Compound & System & Functional & Remark & Binding energy (positive if bound) relative to interstitial H 7.3 Å into the GaAs (Fermi level at the VBM of GaAs) [eV] \\
\hline
a regular As-As bond with added H near the interface of Al2O3 on As-terminated GaAs(001) & 1.0 Å into the GaAs from interface 1, the upper As-terminated (001) face of GaAs against Al2O3 & r²SCAN & one site in one model; includes a wider rearrangement of the stack; not checked against measurements & 0.33 \\